Simulation summary

With PBEsol on HSE06 geometries, we obtain for Ge_{Si}-Al_{Si} in 4H-silicon carbide in P63mc (4H polytype, charge 0, spin 1/2, on the hexagonal site of Si and the hexagonal site of Si, about C1 symmetry, nucleus: C with 4 Si at 1.89 to 1.90 Å, 3.0 Å from the atom with the most spin) (remark: probably depends on the cell's size) an A_iso(¹³C) of 3.51 MHz, an axial component b of the carbon-13 hyperfine tensor (A∥ = a + 2b) of 6.10 MHz and a N↑ − N↓ in the atom's Voronoi cell of 0.056 electrons.

Calculations on the B(CH2CH3)(CH3)2 + Zn(C2H5)2 → B(CH2CH3)2(CH3) + Zn(C2H5)(CH3) TS (ligand exchange, gas phase) (singlet path, step 2 of 2) with ωB97X-D3(BJ) yield a r(Zn–C) for the bond made in the reaction of 2.03 Å and a Mayer bond order for the zinc–carbon bond established in the course of the reaction of 0.78.

Calculations on GaP (F-43m) with Si on 6.25% of the P sites (1.5×10²¹ cm⁻³) (periodic array of neutral dopants, at the undoped r2SCAN lattice, no spin-orbit coupling) with TASK on r²SCAN geometries (remark: the same calculation in HSE06 missed its lab check; the mass is rough, as the band is strongly mixed) yield a hole optical mass of 0.451 mₑ and a ħω_p of 2.17 eV.

Calculations on Sn adatom on a free-standing 1H-MoS2 monolayer with a V_S2 column vacancy (top and bottom S of the same column missing) with r²SCAN+rVV10 (remark: this method missed its lab check) yield a saddle-point energy for permeation relative to the free atom of 0.63 eV.

With PBEsol on HSE06 geometries, we obtain for Mg_{Ga}-Mg_{Ga} in wurtzite gallium nitride in P63mc (charge -1, spin 1/2, about Cs symmetry, nucleus: N with 3 Ga at 1.91 to 1.92 Å and 1 Mg at 2.06 Å, 3.2 Å from the atom with the most spin) a ¹⁴N Fermi contact hyperfine constant of 3.53 MHz, a nitrogen-14 anisotropic hyperfine parameter (A∥ − a)/2 of 3.90 MHz, a ¹⁴N quadrupole coupling constant e²qQ/h of -1.36 MHz and a N↑ − N↓ in the atom's Voronoi cell of 0.077 electrons.

Calculations on an O atom (neighbours Ga at 1.83 Å (which has 4 O), In at 2.08 Å (6 O), In at 2.12 Å (5 O); 2.74 Å from the defect) at interstitial H (charge -1; as H on metal; nearest metals Zn at 1.6 Å, In at 2.4 Å, Ga at 2.9 Å, In at 3.0 Å and In at 3.0 Å) in a-InGaZnO (In:Ga:Zn = 4:1:1) with r2SCAN (remark: such values missed their lab check; a learned potential made the glass; usually not the lowest form at this charge) yield a ¹⁷O quadrupole coupling constant (C_Q) of 5.37 MHz and a quadrupolar asymmetry of 0.69.

With HSE06 on r²SCAN+rVV10 geometries, we obtain for rs-AlN with 8.33 cation% Li and 16.7 cation% Si (stress-free, one quasi-random Al36Si8Li4N48 cell) (remark: the same calculation in r2SCAN+rVV10 missed its lab check) a total energy difference with respect to the wurtzite phase of 337.3 meV per formula unit.

Calculations on the reactant complex (RC) of the protolysis Ni(CH3O)Cl(g) + CH3OH(g) → Ni(CH3O)2(g) + HCl(g) (triplet) with PBE0-D3(BJ)//ωB97X-D3(BJ) (remark: not checked against measurements) yield an enthalpy minus the summed enthalpies of the isolated reactants, all at 298 K of -70.4 kJ mol⁻¹.

With HSE06 on r²SCAN geometries, we obtain for an H atom (neighbours Zn at 1.68 Å (which has 3 O), In at 1.99 Å (4 O); nearest O at 2.80 and 2.90 Å) at an O vacancy holding one H (charge -1; as H on metal; the missing O was bonded to 3 In and 1 Zn; nearest metals In at 1.7 Å, Zn at 1.7 Å, In at 2.1 Å, In at 2.5 Å and Ga at 3.6 Å) in amorphous InGaZnO4 (remark: such values missed their lab check, which had only other elements; a learned potential made the glass; it may ionize in a larger cell; metals trap two of the electrons, and in HSE06 such forms are almost never as stable as charge +1) a ²H C_Q of 0.046 MHz and a quadrupolar asymmetry of 0.53.

With transition-state theory on PBEsol with r²SCAN+rVV10's prefactor, we obtain for a tungsten adatom on magnesium (0001) (remark: the same calculation in r2SCAN+rVV10 missed its lab check on barriers; the adatom is metastable, as it's lower once it enters or rearranges the surface; only a scale, as the barrier is under 3 kT) a surface-diffusion hop rate per path, lowest-barrier direction, 25 °C of 1.7e+11 s⁻¹, a surface-diffusion hop rate per path, lowest-barrier direction, 100 °C of 2.6e+11 s⁻¹, a surface-diffusion hop rate per path, lowest-barrier direction, 250 °C of 4.1e+11 s⁻¹ and a surface-diffusion hop rate per path, lowest-barrier direction, 400 °C of 5.2e+11 s⁻¹.

With ωB97X-D3(BJ), we obtain for the reactant complex (RC) of the protolysis SiCl2(OH)2(g) + H2O(g) → SiCl(OH)3(g) + HCl(g) (singlet) a S − ΣS(free reactants) at 298 K, 1 bar of -130.3 J/(mol K) and a Hirshfeld charge of the first reactant fragment of -0.07 e.

Calculations on Al on Hf's site next to Ta on Hf's site in monoclinic HfO2 in P21/c (charge +1, spin 1/2, about C1 symmetry, nucleus: Hf with 7 O at 2.03 to 2.31 Å, 2.31 Å from the atom with the most spin) with HSE06 (remark: a lower, rearranged state exists; the isotropic part lacks core polarization) yield a smallest-magnitude principal value of the ¹⁷⁷Hf hyperfine tensor of -13.1 MHz, an intermediate-magnitude principal value of the ¹⁷⁷Hf hyperfine tensor of -13.6 MHz and a principal component of A(¹⁷⁷Hf) with the largest absolute value of -15.7 MHz.

Calculations on a normal Si-Si bond with an extra H atom near the interface of SiO2 on the (001) face of Si0.5Ge0.5 strained to Si (1.6 Å into the Si0.5Ge0.5 from interface 1) with TASK (remark: one site in one model; shallow levels aren't counted; its depth differs with its charge) yield a preferred charge state in the p-type limit (Fermi level at the Si0.5Ge0.5 VBM) of 1 e and a thermodynamically stable charge state at EF = E_CBM in Si0.5Ge0.5 of -1 e.

With rev-vdW-DF2, we obtain for the reaction Zr(CH3)I3* → ZrI3* + CH3* on Al-terminated D023-ZrAl3(110) (remark: this method puts whole depositions too far uphill) a reaction energy E_rxn, non-interacting separate adsorbates of 0.31 eV.

Calculations on one Fe atom on substrate-free graphene with a V6 hole (one C6 ring removed) and one H attached to each of its 6 rim atoms with rev-vdW-DF2 on r²SCAN+rVV10 geometries (remark: not checked against measurements; the top is a crossing of two electronic states; assumes that the spin changes freely) yield a through-plane migration barrier across the sheet from the landing site of 0.70 eV.

Calculations on the Ta(110)/w-Ga0.67Sc0.33N(0001)/Ta(110) capacitor in short circuit (8 cation planes thick, ordered alloy with zigzag chains of the rarer cation, bcc Ta strained to fit the film, single domain) with r²SCAN+rVV10 (remark: this method missed its lab check; the electrode is strained by up to 6.4%; an interface reacted; rough, as the potential in the film isn't linear; includes any change in the interface's bonding) yield a ferroelectric modulation of the electron barrier height (polarisation away from minus towards the electrode) of 0.11 eV and a λ_eff of the electrode/film interface of 0.004 Å.